{"formula": "InGaZnO4 with an amorphous structure", "case": "O atom (bonded to 1 In and 3 Zn; 3.81 Å from the defect) at an O vacancy (charge +2; the missing O was bonded to 1 Ga and 2 Zn; nearest metals Zn at 1.9 Å, Ga at 2.1 Å, Zn at 2.6 Å, Zn at 2.8 Å and Zn at 3.3 Å)", "xc": "DFT (r2SCAN)", "remark": "not checked against measurements; a learned potential made the glass; without the cell's charged background, about 0.2 eV higher per unit of positive charge; with the core hole its sign may differ", "initial-state O 1s binding-energy shift (relative to its element's mean in the defect-free film) [eV]": -0.20, "initial-state O 1s binding-energy shift (relative to the same atom without the defect) [eV]": -0.41}